| compound | system | functional | remark | result |
|---|---|---|---|---|
| unfunctionalized GaN(10-10) | ordered monolayer of the amine C6H7N (R-NH2 → RNH2*, R = phenyl), 2.43 molecules per nm², 2 per cell | r2SCAN+rVV10 on rev-vdW-DF2 geometries | this kind of calculation missed its lab check; such changes were mostly too negative; protons moved, so the layer isn't quite the equation's product | change in work function on coating (the step in the vacuum level, with no band bending) -1.01 eV |
| bare Co(0001) substrate | ordered monolayer of the alcohol C18H38O (R-OH → RO* + ½ H2, R = octadecyl), 3.81 molecules per nm², 1 per cell | BEEF-vdW on rev-vdW-DF2 geometries | this kind of calculation missed its lab check; such changes were mostly too negative | change in work function on coating -1.71 eV |
| bare (-111)-oriented monoclinic ZrO2 surface | ordered monolayer of the thiol C11H22S (R-SH → RS* + H*, R = undec-10-enyl, H* on a surface anion), 4.51 molecules per nm², 2 per cell | r2SCAN+rVV10 on rev-vdW-DF2 geometries | this kind of calculation missed its lab check; such changes were mostly too negative; protons moved, so the layer isn't quite the equation's product | change in work function on coating (the step in the vacuum level, with no band bending) -0.29 eV |
| clean rutile SnO2 (110) surface | ordered monolayer of the phosphonic acid C10H6F17O3P (R-PO(OH)2 → RPO3H* + H*, R = 1H,1H,2H,2H-perfluorodecyl, H* on a surface anion), 2.33 molecules per nm², 1 per cell | r2SCAN+rVV10 on rev-vdW-DF2 geometries | this kind of calculation missed its lab check; sensitive to the slab's thickness; such changes were mostly too negative; protons moved, so the layer isn't quite the equation's product | change in work function on coating (the step in the vacuum level, with no band bending) -0.01 eV |